Computed values

## orthorhombic potassium niobium oxide, point defect Ca_K, 1 in 6
DFT-r2SCAN results
substitution energy: -1.82 eV

## RhBi₄ intermetallic (C2/m, monoclinic), neutral point defect V_Rh, 30-atom cell, Rh-rich
vdW-DF-cx results
remark: doubtful: it includes the strain energy of another functional's geometry
energy of formation: 0.96 eV

## InAu₃Sn₃ intermetallic (R3̄, rhombohedral), (0001) facet, 11.9 Å film
DFT-PBEsol results
electronic DOS in a window of about ±0.2 eV centered on the Fermi energy: 0.461 states/eV per atom

## Ag₈Sb (silver antimonide) (I4/mmm, tetragonal), (100) facet, 8.7 Å film
DFT-r2SCAN results
surface energy per unit area: 0.91 J m⁻²

## RbNiC2N2Br (I4/mmm)
PBEsol+DMFT results
largest persistent d-electron local moment in the paramagnet: 1.778 μB
largest equal-time local magnetic moment of any d shell: 1.856 μB

## La₆GaSn₂ intermetallic, (101̄0) thin film, about 7 Å thick (on the ordered crystal's own axes), with Sc for the outermost La
HSEsol results
E_vac − EF: 3.29 eV

## Sc₆NiGa₅ intermetallic (Cmmm, orthorhombic), (010) facet, 20.8 Å film
DFT-r2SCAN results
electronic DOS in a window of about ±0.2 eV centered on the Fermi energy: 0.625 states/eV per atom

## TaW₆Mo intermetallic (P4/mmm, tetragonal)
r²SCAN+SOC results
electronic DOS in a window of about ±0.4 eV centered on the Fermi energy: 0.366 states/eV per atom